Calculated properties

At the r2SCAN meta-GGA level, neutral Ni on the Ge site (Ni$_{Ge}$) in Ni$_{5}$GeS$_{2}$ (space group I4/mmm) (calculated in a cell of 32 atoms) shows a mean density of states in a window of roughly ±0.4 eV centred on E$_{F}$ of 0.575 states/eV per atom, a spin polarization around the Fermi energy of -8.72 %, a total magnetic moment per cell of 5.831 Bohr magnetons and a largest local spin magnetic moment μ$_{spin}$ of 1.107 Bohr magnetons.
According to SG4, a (110)-oriented surface of Ba$_{5}$Mg$_{4}$Ga (space group P4/mmm) (t$_{film}$ = 8.8 Å) (remark: doubtful: it includes the strain energy of another functional's geometry) has a surface formation energy of 0.49 J/m².
At the r2SCAN meta-GGA level, a neutral Cr vacancy defect (Vac$_{Cr}$) (site 1 of 2) in CrIr$_{2}$Rh (space group Amm2) (vs. pure elements, 32 atoms/cell) shows a formation energy E$_{f}$ of 2.46 eV.
According to HISS, a (11$\bar{2}$0)-oriented surface of CoNiCu$_{2}$ (space group P$\bar{6}$m2) (t$_{film}$ = 3.7 Å) (remark: doubtful: it includes the strain energy of another functional's geometry) has a surface formation energy of 1.19 J/m².
According to r2SCAN meta-GGA, the (10-11) surface of BaZn2Bi2 (space group P-3m1) (3.6 Å film) has an average nearest-neighbour interatomic distance of 2.907 Å, a film thickness t from the outermost nuclear positions of 1.040 Å and a minimum nearest-neighbour distance of 2.757 Å.
According to EAM (force field), Co$_{2}$PtNi$_{8}$ (space group C2/m) has a bulk modulus K of 189 GPa.
According to r2SCAN meta-GGA, Zr$_{3}$PtRhPdAlIn$_{2}$ (space group Pm) has an average bond length from Rh to its 9 closest atoms of 2.813 Å and an average bond length from Pt to its 9 closest atoms of 2.855 Å.
At the r2SCAN meta-GGA level, the (101) surface of tetragonal scheelite BiVO4 (space group I41/a) (14.0 Å film) shows an average nearest-neighbour interatomic distance of 1.798 Å, a film thickness t from the outermost nuclear positions of 13.10 Å and a minimum nearest-neighbour distance of 1.649 Å.